Compound	Symmetry	System	Method	Remark	Result
hcp Ca	-	orientation-averaged, single crystal, diffuse surface scattering (p = 0)	r2SCAN + a Boltzmann size-effect model	not checked against measurements	line resistivity at 295 K (5 nm CD, aspect ratio 1) 42.4 μΩ cm; line resistivity at 295 K (10 nm CD, aspect ratio 1) 25.7 μΩ cm; line resistivity at 295 K (20 nm CD, aspect ratio 1) 17.0 μΩ cm; line resistivity at 295 K (50 nm CD, aspect ratio 1) 11.6 μΩ cm
InGaZnO4	P2/m	Al on Zn's site next to a vacancy of In, Ga and Zn ordered in rows, charge -1, spin 1/2, on the In site with 6 O at a mean 2.19 Å, about Cs symmetry, nucleus: In with 6 O at 2.15 to 2.22 Å, 3.83 Å from the atom with the most spin	HSE06	the isotropic part lacks core polarization	¹¹⁵In HFC tensor principal value closest to zero -1.45 MHz; ¹¹⁵In A-tensor principal component (middle in magnitude) -2.57 MHz; largest-magnitude principal component of the indium-115 hyperfine interaction -2.65 MHz
SiHCH3(ads) → SiCH3(ads) + H(ads) on the W(110) surface	-	-	RPBE//rev-vdW-DF2	not checked against measurements	ΔE_rxn (species adsorbed separately) -0.43 eV
Ir(111) surface with a 1/4 ML (2×2) oxygen overlayer in fcc hollow sites	-	surface Ir atom (bonded to 9 Ir, and to C of the adsorbate; 1.2 Å below the adsorbate-free surface's top heavy atom; one of 2 alike) beside reacted GaMe3 (split into CH3Ga (on Ir) and 2 × CH3 (on Ir)), adsorbed at a surface density of 0.98 × 10¹⁴ per cm²	RPBE ΔSCF on r2SCAN+rVV10 geometries	its lab check passed, but had no case like this; other products may be lower	Fermi-referenced Ir 4f7/2 XPS binding energy calibrated to a single measured peak 60.39 eV; binding energy offset of the iridium 4f7/2 photoemission peak from the substrate's own peak -0.42 eV
β-Si3N4(0001) with 6.0 OH/nm² and 6.0 NH/nm²	-	reaction OH* + AcOH → OAc* + H2O (AcOH = acetic acid), cell footprint 1.50 nm²	ωB97M-V//r2SCAN+rVV10	r2SCAN+rVV10 missed its lab check on barriers; the slab has a lower form	energy barrier with respect to the adsorbed state 1.97 eV; E_TS relative to the separated reactants 1.16 eV
interfacial Mn in the Ru(0001)/Ti-TiN(111) coincidence interface (Ti-terminated TiN)	-	one impurity atom per 1.01 nm², near-coincidence match of 16:13 surface cells, in-plane rotation 13.9°, misfit accommodated by straining TiN 0.3% and 0.3%	RPBE	the same calculation in r2SCAN missed its lab check; an idealized interface, with no sites tried inside the TiN; the conductor would break within itself first	Rice-Wang change in work of separation per solute atom, solute on the Ru fracture surface (negative if embrittling) -0.27 eV
RuOF(ads) on Zn-precovered Ru(0001) with an Zn areal density of 13.8 × 10^14 cm⁻²	-	1.02 nm² of surface per periodic cell	RPBE//rev-vdW-DF2	the same calculation in rev-vdW-DF2 missed its lab check on clean surfaces	binding energy to the surface (negative if bound) -4.39 eV; adsorption energy relative to that on the clean surface (positive = destabilized) -0.45 eV
4H-SiC(0001), with one H on each top Si atom, after adsorbing 4.1 H per nm²	-	removal of one surface atom as SiH4(g), simulation cell with a 0.98 nm² cross-section parallel to the surface	RPBE//r2SCAN+rVV10	not checked against measurements; a rebuilt layer, which a real surface needn't reach; an upper bound; on the hexagonally stacked one of this polytype's two terraces	lowest removal energy found among the sites, with any ligands supplied by the surface 1.27 eV
zinc-blende BP	F-43m	C on B's site, neutral, 1 unpaired electron, 1e20 defects/cm³	r2SCAN + T-matrix and Boltzmann transport	this method missed its lab check; leaves out scattering by the defect's spin or reorientation; sensitive to a small gap between the defect's levels	thermal conductivity (lattice part, 200 K) 730 W m⁻¹ K⁻¹; thermal conductivity (lattice part, 400 K) 280 W m⁻¹ K⁻¹; thermal conductivity (lattice part, 600 K) 174 W m⁻¹ K⁻¹
isolated neutral N–Ar atom pair	-	for the lowest state found, signed by the polarity of the argon end	scalar-relativistic r2SCAN	-	net electric dipole at a pair distance of 0.8 Å -0.36 D; net electric dipole at a pair distance of 0.9 Å 0.53 D; net electric dipole at a pair distance of 1 Å 1.39 D; net electric dipole at a pair distance of 1.1 Å 2.11 D; net electric dipole at a pair distance of 1.2 Å 2.64 D; net electric dipole at a pair distance of 1.3 Å 2.96 D
monoclinic (P21/c) Hf0.5Zr0.5O2 where La occupies 3.12% of the cation sites and F occupies 1.56% of the anion sites	-	fully relaxed, single Zr16Hf15LaO63F SQS	HSE06	not checked against measurements	theoretical E_gap (counting any defect levels) 5.47 eV
gaseous V(O)H2	-	name: dihydridooxovanadium	B2GP-PLYP-D3(BJ)//ωB97X-D3(BJ)	not checked against measurements	vertical ionization potential 8.97 eV; IP_ad (cation rearranges during geometry optimization) 7.35 eV; vertical EA 0.80 eV; adiabatic electron affinity (AEA) 1.73 eV; vertical detachment energy of the anion 1.97 eV
hydrogenated amorphous silicon carbonitride (SiCN:H) with 39% H (modelled as Si36N22C28H54)	-	one HF molecule	transition-state theory on rev-vdW-DF2 on r2SCAN+rVV10 geometries	not checked against measurements; the glass is a bond-switching model; may hold only below about 10^-1 Pa; for the intact gas, which may also react with the glass; uncertain by an order of magnitude or more; a real film may be far more permeable; in some cells a lower path may be missing, or the barrier is only a lower bound for its path, or the top is approximate, as no saddle converged, or what the saddle joins is unconfirmed	log10 of the permeability coefficient in mol/(m·s·Pa) at infinite dilution and 25 °C, median over 5 simulation cells -12.8
reaction Rh(PF3)3* → Rh(PF3)2* + PF3* on Si-terminated MnP-type RhSi(011) (axes b < a < c)	-	-	harmonic transition-state theory on optB88-vdW//rev-vdW-DF2	the same calculation in rev-vdW-DF2 missed its lab check on barriers	log10 k_f(200 °C) in s⁻¹ 4.9; log10 k_f(300 °C) in s⁻¹ 6.2; log10 k_f(400 °C) in s⁻¹ 7.1; log10 of the reverse rate coefficient in s⁻¹ per surface site at 300 °C, for unit coverages of the reacting species 3.2
ferroelectric orthorhombic ZrO2	-	F_O center, Wyckoff 4a site with 3 Zr + 1 O neighbours, mean distance 2.23 Å, chemical potentials set to the elemental phases	rev-vdW-DF2 with HSE06 band edges	not checked against measurements	defect formation energy E^f for a mid-gap Fermi level -0.81 eV; preferred defect charge q with the electron chemical potential at mid-gap 1 e
the gas-phase ion-pair formation e⁻ + WF5(OiPr) → WF4(OiPr)⁺ + F⁻ + e⁻	-	-	B2GP-PLYP-D3(BJ)//ωB97X-D3(BJ)	not checked against measurements	thermodynamic threshold (T = 0 K) 9.11 eV
excess Mo atom in non-crystalline Ta2O5	-	ε_F = E_g/2, referenced to the VBM	DD-PBE0 on r2SCAN geometries	not checked against measurements; a learned potential made the glass	most stable charge state 5 e
Li1 O3 Ta1	R3c	LiNbO3 structure, sheared on the (0001) plane in the [-1100] direction, all other stresses zero	r²SCAN	past the first instability in r2SCAN	interatomic distance of the most elongated Li-O neighbor pair at 17.5% applied shear strain 2.492 Å; interatomic distance of the most elongated Li-O neighbor pair at 18.4% applied shear strain 2.544 Å; interatomic distance of the most elongated Li-O neighbor pair at 19.2% applied shear strain 2.601 Å; interatomic distance of the most elongated Li-O neighbor pair at 21% applied shear strain 2.734 Å; interatomic distance of the most elongated Li-O neighbor pair at 24.5% applied shear strain 2.870 Å
bare Cu(111) slab	-	(cyclopentadienyl)tris(dimethylamido)hafnium adsorbed on a full inhibitor layer of 2,2,6,6-tetramethyl-3,5-heptanedione (enol) (bound by Hthd → C11H19O2* + ½ H2; 1.3 per nm²), less one molecule per cell,, cell footprint 1.48 nm²	rev-vdW-DF2//r2SCAN+rVV10	not checked against measurements	energy of molecular adsorption, with negative values meaning bound -1.20 eV
amorphous SiO2 surface with a coverage of 4.1 OH/nm²	-	etch step (*O)3SiCl + HF(g) → (*O)2SiClF + *OH (HF breaking the Si-O back bond), at the Si atom initially coordinated to three O at 1.61, 1.63 and 1.64 Å and one Cl at 2.01 Å, breaking the 1.64 Å bond, 1.45 nm² supercell	RPBE//r2SCAN+rVV10	not checked against measurements; one patch of a glass that a learned potential made; one site of one small amorphous model; the surface is metastable, as it has a lower form	E_ads of the reactant (negative if bound) -0.35 eV; product energy relative to the separated reactants -1.17 eV; reaction energy at the most favourable site found (product relative to separated reactants) -1.72 eV
Sb-doped 3C-SiC (F-43m) with 6.25% of the C sites substituted (3.0×10²¹ cm⁻³)	-	periodic dopants in charge state q = 0, undoped lattice parameters from r2SCAN, w/o SOC	HSE06 on r2SCAN geometries	not checked against measurements	number of conduction-band electrons per donor 1; theoretical undoped host band gap 2.223 eV
transition state of the gas-phase abstraction Rh(Me-amd)(CO)2 + H → Rh(CH3NC(CH2)NCH3)(CO)2 + H2	-	doublet path; Me-amd: N,N'-dimethylacetamidinate	ωB97X-D3(BJ)	-	breaking C–H bond length 1.34 Å; Mayer bond order of the breaking C–H bond 0.49; hydrogen–hydrogen separation in the developing bond 0.95 Å; H-H Mayer bond order (forming bond) 0.51
adsorbed tungsten cluster of 4 atoms on clean GaN(10-10)	-	lowest-energy geometry found, no chemical reaction with the support	PBEsol	the same calculation in r2SCAN+rVV10 missed its lab check; rests on an intact structure that is metastable against reacting with the surface; the flat form isn't level	island binding energy per atom with respect to well-separated adatoms (> 0 if bound) 1.32 eV; binding energy of one atom to the rest of the adsorbed cluster, relative to an isolated adatom (positive if bound) 2.11 eV; excess energy per atom relative to the bulk metal 2.90 eV; binding energy per atom relative to free atoms (positive = bound) 6.25 eV; splitting energy into 2-atom + 2-atom adsorbed clusters 2.28 eV
gas-phase dissociative ionization e⁻ + ZnEt2(NCMe) → ZnEt(NCMe) + C2H5⁺ + 2 e⁻	-	NCMe: acetonitrile	ωB97M-V//ωB97X-D3(BJ)	not checked against measurements	thermodynamic threshold (T = 0 K) 10.92 eV